optPBE-vdW gives a (100)-oriented tetragonal Sr₂MnTeO₆ surface [I4/m, #87] (11.2 Å thick film) (remark: not the ground state; doubtful: it includes the strain energy of another functional's geometry) a surface formation energy of 0.46 J/m2.
PET-OMat-S (machine-learned potential) gives a (101̄1)-oriented rhombohedral SrTiO₃ surface [R3̄, #148] (17.8 Å thick film) a surface formation energy of 0.58 J/m2.